Calculated properties

MoNiAu2 (P4mm), (110) surface, 7.8 Å film / r2SCAN+rVV10 / surface energy per unit area: 2.0 J m⁻²
Ta₂Fe₃Co(101̄0) surface (No. 194), 12.2 Å film / HSE03 (remark: doubtful: it includes the strain energy of another functional's geometry) / surface energy per unit area: 2.5 J m⁻²
Tl₄SSe(010) surface (No. 12), 6.5 Å film / vdW-DF2 (remark: doubtful: it includes the strain energy of another functional's geometry) / surface energy per unit area: 0.3 J m⁻²
Ti2Pt3 (Cmcm), (010) surface, 7.1 Å film / EAM (force field) / surface energy per unit area: 1.8 J m⁻²
K₂Li₂SnTe₄(110) surface (No. 42), 13.0 Å film / HSE06 (remark: doubtful: it includes the strain energy of another functional's geometry) / surface energy per unit area: 0.2 J m⁻²
MgNbZn2 (P4/mmm), (110) surface, 6.2 Å film / HSE06 (remark: doubtful: it includes the strain energy of another functional's geometry) / surface energy per unit area: 1.4 J m⁻²
Ba₂TlPCl₂(112̄0) surface (No. 187), 4.4 Å film / LDA (remark: doubtful: it includes the strain energy of another functional's geometry) / surface energy per unit area: 0.4 J m⁻²
Sc₇Rh₂Se₂(010) surface (No. 44), 14.0 Å film / PBEsol / surface energy per unit area: 1.9 J m⁻²
HfZrTi₂N₄(110) surface (No. 99), 11.0 Å film / r2SCAN+rVV10 / surface energy per unit area: 1.7 J m⁻²
Sr₂NbO₄(100) surface (No. 139), 10.0 Å film / r2SCAN / surface energy per unit area: 1.1 J m⁻²
BaNi₃(112̄0) surface (No. 194), 10.2 Å film / PBEsol / surface energy per unit area: 1.3 J m⁻²
TaMo (C2/m), (100) surface, 11.9 Å film / PBEsol / surface energy per unit area: 3.2 J m⁻²
Ba₂PtAuAl₄(010) surface (No. 38), 10.7 Å film / SG4 (remark: doubtful: it includes the strain energy of another functional's geometry) / surface energy per unit area: 1.2 J m⁻²
MgCuS2 (P3m1), (11-20) surface, 7.6 Å film / PBEsol / surface energy per unit area: 0.5 J m⁻²
Ta₃TiC₄(112̄0) surface (No. 166), 6.2 Å film / r2SCAN+SOC (remark: doubtful: it includes the strain energy of another functional's geometry) / surface energy per unit area: 3.6 J m⁻²
Mg3Au2In (P4/mmm), (101) surface, 6.3 Å film / r2SCAN / surface energy per unit area: 0.9 J m⁻²
Ti₆Co₅Cu(001) surface (No. 71), 6.3 Å film / PBEsol / surface energy per unit area: 2.1 J m⁻²
CaMgGa₂(110) surface (No. 225), 12.2 Å film / r2SCAN / surface energy per unit area: 0.7 J m⁻²
V₃Cr₂Ru(101) surface (No. 123), 11.0 Å film / LDA (remark: doubtful: it includes the strain energy of another functional's geometry) / surface energy per unit area: 3.7 J m⁻²
InGa₃PAs₃(010) surface (No. 1), 8.1 Å film / optPBE-vdW (remark: doubtful: it includes the strain energy of another functional's geometry) / surface energy per unit area: 0.6 J m⁻²
ScHfIrPd(110) surface (No. 216), 9.2 Å film / HISS+SOC (remark: doubtful: it includes the strain energy of another functional's geometry) / surface energy per unit area: 1.6 J m⁻²
Rb₂HgGeSe₄(100) surface (No. 82), 7.7 Å film / r2SCAN / surface energy per unit area: 0.2 J m⁻²
ZrTi₃N₂(010) surface (No. 38), 10.4 Å film / LDA (remark: doubtful: it includes the strain energy of another functional's geometry) / surface energy per unit area: 2.5 J m⁻²
TaNbW₂(110) surface (No. 123), 4.5 Å film / PBEsol / surface energy per unit area: 3.1 J m⁻²
Hf₃Se(110) surface (No. 82), 15.3 Å film / PBEsol / surface energy per unit area: 1.7 J m⁻²
Ti4AlSiN2 (P-6m2), (11-20) surface, 5.9 Å film / r2SCAN / surface energy per unit area: 2.3 J m⁻²
CoNi2Sn4 (C2/m), (001) surface, 10.0 Å film / GAM (remark: doubtful: it includes the strain energy of another functional's geometry) / surface energy per unit area: 0.9 J m⁻²
Hf4SnGe (P4/mcc), (101) surface, 8.4 Å film / LDA (remark: doubtful: it includes the strain energy of another functional's geometry) / surface energy per unit area: 2.1 J m⁻²
Rb₂Cd₂OSe₂(010) surface (No. 12), 6.4 Å film / HSE06 / surface energy per unit area: 0.4 J m⁻²
ZrNiAuAl (P-3m1), (10-10) surface, 7.4 Å film / HISS+SOC (remark: doubtful: it includes the strain energy of another functional's geometry) / surface energy per unit area: 2.3 J m⁻²
Ta₄Ru(110) surface (No. 87), 15.3 Å film / rev-vdW-DF2 (remark: doubtful: it includes the strain energy of another functional's geometry) / surface energy per unit area: 3.4 J m⁻²
Mg₃Au₂Ag₂(0001) surface (No. 166), 13.4 Å film / HISS (remark: doubtful: it includes the strain energy of another functional's geometry) / surface energy per unit area: 0.9 J m⁻²